DFT results

With GGA-PBEsol, we obtain for Li₂TaNbO₆ in I4mm (remark: doubtful) an electron band mass of 0.47 m_e.

Calculations on Na₆ZnSe₃S in P6₃mc with r²SCAN yield an electron band mass of 0.25 m_e.

With r²SCAN, we obtain for MgInPO5 in P21/c an electron band mass of 0.47 m_e.

Calculations on InGaAu₂S₆ in P1 with GGA-PBEsol yield an electron band mass of 0.77 m_e.

With r2SCAN+rVV10, we obtain for a sheet of MoSeTe in P63mc (1 layer) an electron band mass of 0.57 m_e.

With PBE+D3(BJ), we obtain for a 2D form of WTeSe in C2/m (1 layer) (remark: doubtful) an electron band mass of 0.54 m_e.

Calculations on a 2D form of 2H-WSSe (3 layers) with LDA yield an electron band mass of 0.59 m_e.

With BLYP, we obtain for MgCdZnO₃ in P2₁/m an electron band mass of 0.21 m_e.

With GGA-PBEsol, we obtain for Sn₂Ge₂SeS₂Te in Pm an electron band mass of 0.48 m_e.

Calculations on MgHg₄S₅ in I4̄m2 with PBE+D3 yield an electron band mass of 0.05 m_e.

With r2SCAN+rVV10, we obtain for 1T-SnSe₂ in P3̄m1 an electron band mass of 0.32 m_e. In experiments on it, the electron mass is 2.9 m_e (trigonal, density-of-states).

With r2SCAN+D3(BJ), we obtain for Cs₂NaGaCl₆ in R3̄m an electron band mass of 0.83 m_e.

Calculations on Na₃AgC₂O₆ in P6̄m2 with r²SCAN yield an electron band mass of 0.52 m_e.

Calculations on PbZr₃O₈ in Cmmm with GGA-PBE yield an electron band mass of 0.47 m_e.

Calculations on HfTi₂SiO₈ in Pm with GGA-PBEsol yield an electron band mass of 1.06 m_e.

Calculations on SrPbZrTiO6 in I-4 with r²SCAN (remark: doubtful) yield an electron band mass of 0.84 m_e.

Calculations on defect chalcopyrite CdIn2Se4 in I-4 with PBEsol+D3(BJ) yield an electron band mass of 0.11 m_e. In the lab, CdIn2Se4 (phase not stated) shows an electron mass of 0.15 m_e (approximate, thermoelectric power).

With LDA, we obtain for K₂Mg₂SbAs in Imma an electron band mass of 0.13 m_e.

Calculations on Pb3O4 in P42/mbc with r²SCAN yield an electron band mass of 0.39 m_e.

Calculations on a 2D form of Mg₂ZnCl₆ in C2/m (2 layers) with PBE+D3(BJ) yield an electron band mass of 0.58 m_e.

With LDA, we obtain for Mg2CdZn3O6 in R3 an electron band mass of 0.21 m_e.

Calculations on SiGeN₂O in Cc with GGA-PBEsol yield an electron band mass of 0.42 m_e.

Calculations on In₂GaB₃N₆ in P6̄ with LDA yield an electron band mass of 0.70 m_e.

Calculations on CdZn₅S₄Te₂ in Cm with PBE+D3(BJ) yield an electron band mass of 0.13 m_e.

With AM05, we obtain for Cd3ZnTe2Se2 in Cmm2 an electron band mass of 0.05 m_e.

With PBE+D3(BJ), we obtain for a 2D form of In₅GaSe₅S in Cm (1 layer) an electron band mass of 0.19 m_e.

With PBE+D3(BJ), we obtain for a 2D form of CaCdI₄ in P2/m (1 layer) an electron band mass of 0.44 m_e.

With PW91, we obtain for Cs₂SnPbCl₃Br₃ in Pm an electron band mass of 0.21 m_e.

Calculations on Y2AlGaO6 in R-3 with BLYP yield an electron band mass of 0.55 m_e.

Calculations on a sheet of Sn4Se5S3 in Cm (2 layers) with LDA (remark: doubtful) yield an electron band mass of 0.31 m_e.

With GGA-PBEsol, we obtain for Na₂Se₂S in Cmc2₁ (remark: doubtful) an electron band mass of 0.35 m_e.

Calculations on a sheet of In4TeSe2S in Pm (1 layer) with PBEsol+D3(BJ) yield an electron band mass of 0.20 m_e.